{"formula": "isolated neutral Rh–Tl atom pair", "case": "pair energy minus the sum of the isolated-atom energies, lowest state found", "xc": "scalar-relativistic r²SCAN", "remark": "not checked against measurements; lacks spin-orbit coupling, which matters here", "interaction potential at an internuclear distance of 1.8 Å [eV]": 7.102, "interaction potential at an internuclear distance of 2 Å [eV]": 1.260, "interaction potential at an internuclear distance of 2.2 Å [eV]": -1.168, "interaction potential at an internuclear distance of 2.4 Å [eV]": -2.061}
{"formula": "gaseous SnI⁻", "case": "triplet, anion of: tin monoiodide", "xc": "ωB97M-V//ωB97X-D3(BJ)", "remark": "the singlet is spin-contaminated, so the true gap is probably about twice this", "electronic energy difference (singlet minus triplet) [eV]": 0.19}
{"formula": "polar orthorhombic (Pca21) ZrO2 with Gd on 3.12% of the cation sites and Ta on 3.12% of the cation sites", "case": "stress-free, one quasi-random Zr30GdTaO64 cell, uniform polarization reversal through the tetragonal structure", "xc": "LDA", "remark": "the same calculation in r2SCAN+rVV10 missed its lab check; real films switch at far lower fields", "homogeneous-switching coercive field from the path's steepest slope, forward [MV/cm]": 10.4, "theoretical intrinsic coercivity from the steepest slope of the polarization-reversal path, backward [MV/cm]": 10.6}
{"formula": "thiospinel CuRh2S4", "case": "r2SCAN-optimized geometry", "xc": "HSE06 + Boltzmann transport with a constant relaxation time", "remark": "the same calculation in r2SCAN missed its lab check on Hall coefficients for a constant mean free path; the mean Hall coefficient's sign depends on the scattering that is assumed", "ordinary low-field Hall coefficient R_H at 295 K (negative for electrons) [×10⁻¹⁰ m³/C]": -1.85}